| Crystal | Symmetry | System | experiment | Theory | Remark | Result |
|---|---|---|---|---|---|---|
| rhombohedral sulfur | - | - | S (Fddd): Debye temperature 180 K (calorimetric, from specific heat between half and 1.5 times theta) | BEEF-vdW | - | compressional wave velocity vp 2.28 km s⁻¹; shear-wave speed 1.27 km s⁻¹; Debye temperature TD 133 K |
| tetragonal Li2PbGeS4 | I-42m | structure from r2SCAN relaxation | - | PBE0 | - | calculated smallest direct band-gap energy Eg,dir 3.74 eV |
| monoclinic zirconia | P21/c | - | shear modulus 97 GPa (baddeleyite), Young's modulus 240 GPa (monoclinic, ceramic), Poisson's ratio 0.3 (monoclinic, ceramic) | vdW-DF2 | - | orientation-averaged shear modulus G 80.4 GPa; polycrystalline Young's modulus E 210 GPa; isotropic Poisson's ratio 0.305; second-order elastic constant C11 306 GPa; second-order elastic constant C12 142 GPa; second-order elastic constant C13 96.2 GPa |
| layered perovskite strontium orthotitanate | - | - | a = 3.884, c = 12.6 Å (K2MgF4 type) | HSE06 | - | length of lattice vector a 3.882 Å; lattice parameter c 12.550 Å |
| PtHg | P4/mmm | - | - | OFR2 | - | E_f -0.01 eV atom⁻¹ |
| orthorhombic RbCuZrSe3 | Cmcm | - | - | HSEsol | - | E_f -1.32 eV atom⁻¹ |
| green phase BaSm2CuO5 | - | - | - | HSE06+D3 | 4f levels left out | calculated VBM–CBM gap 3.70 eV |
| cubic perovskite potassium cobalt fluoride | - | - | electronic permittivity 2.25 (cubic perovskite) | PBE+U | - | electronic part of the relative permittivity (εel) 2.45 |